Calculated properties

Formula; System; Functional; Remark; Quadrupole coupling C_Q of ¹⁷O [MHz]; Field-gradient asymmetry η
low-density non-crystalline InGaZnO4 (mass density 5.24 g/cm³); "O atom (bonded to 2 In and 1 Ga; 2.74 Å from the defect) at an O vacancy (charge +2; the missing O was bonded to 2 In and 1 Ga; nearest metals In at 2.4 Å, Ga at 2.5 Å, In at 2.6 Å, Ga at 3.2 Å and In at 3.4 Å)"; DFT (r2SCAN); "such values missed their lab check; a learned potential made the glass"; 4.37; 0.74